Computed values

Formula; Space group; Theory; Cell volume per atom [Å³ per atom]
SnGeSi14; Cm, No. 8; GFN1-xTB (tight binding); 22.6
MgZn3O4; Cm, No. 8; rigid-ion Morse (force field); 11.7
In3AlB2N6; P31m; TPSS; 11.4
Sc5AlN6; P31m, No. 157; PET-OMat-S (machine-learned potential); 13.1
Li3Ag; Pm-3m, No. 221; PET-MAD-S 1.6 (machine-learned potential); 16.9
PbZnSSe; P63mc, No. 186; PET-MAD-S 1.6 (machine-learned potential); 25.9
ScGaSi2O7; C2; SevenNet-l3i5 (machine-learned potential); 11.2
Ge2Al2S5; P-3m1, No. 164; rev-vdW-DF2; 19.1
Sn2STe3; P2/m, No. 10; PBE+D3(BJ); 28.2
InGaAlAs3; P3m1, No. 156; PET-MAD-S 1.6+D3(BJ) (machine-learned potential); 24.3
Li6VPO8; Pm, No. 6; DFT (PBEsol); 10.1
Si4GeC3; P-43m, No. 215; DFT (LDA); 12.3
Ag3In2; R-3m, No. 166; DFT (PBE); 20.6
NbTaV2Se8; P-1, No. 2; DFT (r2SCAN); 21.5
InGa3As2Sb2; P3m1; DFT (r2SCAN); 27.3
Al2Ga2PAs2Sb; P2; DFT (r2SCAN); 23.7